Ti3Cr2C2N3 (R-3m, #166), neutral nitrogen vacancy (next to 6 Ti), supercell of 40 atoms
functional: HSE06
net spin moment of the cell: 19 μB
largest spin moment on one atom: 2.501 μB